Computed values

crystal, symmetry, case, theory, result
Co2Si-type Sr2Ge, -, -, Boltzmann equation in r2SCAN, "wave-like tunneling fraction of the lattice thermal conductivity at 300 K calculated with r2SCAN 16.24 %; anisotropy factor κ_lat(max)/κ_lat(min) at T = 300 K from the BTE with the r2SCAN meta-GGA 1.08; lowest principal lattice thermal conductivity at 300 K from the phonon Boltzmann equation with r2SCAN force constants 1.17 W/m·K; mean fractional phonon linewidth ⟨Γ/ω⟩ at T = 300 K from r²SCAN 2.6 %; κl,avg (300 K, phonon BTE, r2SCAN) 1.22 W/m·K"
ZnIn2SnP4, I-42m, "temperature: 300, grain: 20", "Boltzmann equation in PET-MAD, on a structure that the potential relaxed and DFT didn't", "mean lattice thermal conductivity κL at 300 K (BTE, machine learning potential) 37.79 W/m·K; MLIP-BTE lattice thermal conductivity κL in the best-conducting direction at 300 K 37.86 W/m·K; lowest directional lattice thermal conductivity at 300 K from the Boltzmann transport equation with a machine-learning interatomic potential 37.75 W/m·K; ratio of maximum to minimum directional lattice thermal conductivity at 300 K from the Boltzmann transport equation with a machine learning interatomic potential 1.00; κL,avg (300 K, isotopically pure, BTE, MLIP) 40.25 W/m·K; avg. phonon linewidth/frequency (300 K, BTE, ML potential) 0.35 %"
Sc2Cu17, P63/mmc, -, r²SCAN, shear elastic modulus 48 GPa; elastic modulus (E) 129 GPa
Ti4Zn3Al, Pmmm, -, r²SCAN, mass density 5.53 g/cm3; signed distance to the hull of all other phases (positive above) -1 meV atom⁻¹; E_coh per atom 3.65 eV atom⁻¹; density of states at the Fermi energy 0.46 per eV per atom